Calculations on Ni substituting for Ru at the coincidence interface of RuAl(110) with Si-terminated 3C-SiC(111) (most stable site, one solute atom per 1.64 nm², matched at 13:20 surface cells, rotated by 16.1°, SiC strained by 0.8% and -1.3%) with DFT-r2SCAN (remark: an idealized interface, with no sites tried inside the SiC) yield a nearest Si neighbor distance of the Ni solute of 2.33 Å, a nearest Al neighbor distance of the Ni solute of 2.46 Å, a nearest Ru neighbor distance of the Ni solute of 2.85 Å, a Ni solute charge from Bader analysis of -1.19 e and a nickel solute atomic volume from Voronoi analysis of 13.5 Å3.